With r²SCAN+rVV10, we obtain for Ba8Rh2Pt in C2/m a shear modulus of 5 GPa and a Young's modulus of 14 GPa.

With r²SCAN, we obtain for ScTi4ZnB4N in Pmmm a shear modulus of 167 GPa and a Young's modulus of 390 GPa.

Calculations on Pd3Se4 in C2/m with r²SCAN+rVV10 yield a shear modulus of 26 GPa and a Young's modulus of 70 GPa.

Calculations on NaLiBaGaAlO2N2 in P2/m with r²SCAN yield a shear modulus of 62 GPa and a Young's modulus of 154 GPa.

With r²SCAN, we obtain for CoIrSb6 in Pn-3 a shear modulus of 67 GPa and a Young's modulus of 164 GPa.

With r²SCAN+U, we obtain for Cr16O25 in P-3 a shear modulus of 74 GPa and a Young's modulus of 197 GPa.

With r²SCAN, we obtain for delafossite LaCuO2 in R-3m a shear modulus of 27 GPa and a Young's modulus of 75 GPa.

Calculations on PrNiGe in Pnma with r²SCAN yield a shear modulus of 38 GPa and a Young's modulus of 97 GPa.

Calculations on CoIrSi4 in I41/amd with GGA-PBEsol yield a shear modulus of 48 GPa and a Young's modulus of 134 GPa.

Calculations on La6Mg23Si in Fm-3m with r²SCAN yield a shear modulus of 21 GPa and a Young's modulus of 53 GPa.

With r²SCAN, we obtain for Be4Al2O7 in R3m a shear modulus of 138 GPa and a Young's modulus of 342 GPa.

Calculations on YPdGa6 in P4/mmm with r²SCAN yield a shear modulus of 19 GPa and a Young's modulus of 53 GPa.